Calculated properties

Q: What does r²SCAN give for the (201) surface of MnCoSi2 (space group P21)?
A: The surface energy is 1.8 J/m².

Task: estimate the r2SCAN+rVV10 result for the (010) surface of GdBrCl (space group Pm).
Answer: surface energy 0.5 J/m²